Simulation summary

r²SCAN gives the (11-20) surface of Pt2NiCuAl5 (space group P3m1) (8.1 Å film) a vacuum work function of 4.57 eV.

GGA-PBE gives a neutral Si vacancy (site 1 of 2) in MoSiC2 (space group P3m1) (32-atom cell, from the pure elements) (remark: doubtful: it includes the strain energy of another functional's geometry) a formation energy of 5.34 eV.

GGA-PBE predicts that a (010) slab of hafnium zirconium oxide (HfZrO₄) (space group Pmmn, No. 59) (5.4 Å film) has an E_vac − E_CBM of 2.25 eV.

GGA-PBE gives Pb₂LaNbS₅O (space group Pmm2, No. 25) (remark: doubtful: it includes the strain energy of another functional's geometry) a formation energy of -1.21 eV/atom.

GGA-PBEsol gives the (100) surface of alpha-PbO2 (space group Pbcn) (10.1 Å film) an ionisation energy of 7.75 eV.

HSE06@PBE gives a wurtzite ZnS(101̄0) slab (13.1 Å film) an ionisation energy of 6.79 eV. In the lab, ZnS (phase not stated) shows an ionisation energy of 7.5 eV.

GGA-PBE gives a (001) slab of Al-Cu compound AlCu (space group Pmmn, No. 59) (20.7 Å film) a vacuum work function of 4.13 eV.

MACE-MPA-0 (machine-learned potential) predicts that the (001) surface of ZrTa2C3 (space group I4/mmm) (20.3 Å film) has a surface energy of 2.10 J/m².